Calculated properties

CoAuSe4 (P21/c) | RPBE (remark: doubtful: it includes the strain energy of another functional's geometry) | ΔEf 0.04 eV atom⁻¹
3R-MoS2 (R3m), ultrathin sheet, N = 4 layers | HSE06@PBE (remark: doubtful) | electron affinity (EA) 4.08 eV; vs lab value: MoS2 (P63/mmc): electron affinity 4 eV
MoSeTe (P63mc), sheet, 3 layers | HSE06@PBE (remark: doubtful: the step to a band edge, which was taken from another method's bands, may not hold here) | electron affinity (EA) 4.93 eV
monoclinic Mg3Zn2O5 (C2/m), (100) slab, t_film = 12.9 Å | DFT-r2SCAN | mean nearest-neighbour (NN) spacing 2.001 Å | separation of the film's two opposite outermost atomic planes 11.81 Å | minimum interatomic distance 1.876 Å
SnSi4C2Ge3 (Cm) | DFT-r2SCAN | cell length a 12.22 Å | lattice parameter b 3.660 Å | unit-cell parameter c 9.003 Å
trigonal MgCdSe2 (P3m1), (11-20) slab, t_film = 8.5 Å | DFT (LDA) | computed smallest valence-to-conduction band gap at the same k-point 2.104 eV
monoclinic BaAu2PbO4 (C2/m), (010) slab, t_film = 3.8 Å | revPBE | ionization potential (IP) 5.05 eV
hexagonal InS (P-6m2), neutral In vacancy (V(In)) (site 1 of 2), supercell of 32 atoms, under indium-rich conditions | PBEsol+D3(BJ) (remark: doubtful: it includes the strain energy of another functional's geometry) | defect formation energy 2.95 eV
trigonal LaYO3 (P3m1) | DFT-PBEsol | cell length a 3.779 Å | unit-cell parameter c 5.911 Å
tetragonal Cu2STe (P4mm) | r2SCAN+D4 | DOS near EF (about ±0.4 eV) 0.535 states/eV per atom
hexagonal Nb4C3N (P-6m2) | DFT-PBE | DOS near EF (about ±0.4 eV) 0.650 states/eV per atom
hexagonal ThAl3 (P6_3/mmc) | MACE-MPA-0 (machine-learned potential) | ΔEf -0.42 eV atom⁻¹; vs lab value: formation enthalpy -26.7 kcal/mol, or -0.289 eV/atom (298 K)